First-principles data

CuIn intermetallic (Pnma, No. 62) | RPBE (remark: on (210)) | double-layer capacitance (RPBE): 17.6 μF/cm² | RPBE potential of zero charge U_PZC: -0.82 V
gahnite (ZnAl2O4), (100) facet | DFT (r2SCAN) | ionisation energy: 6.10 eV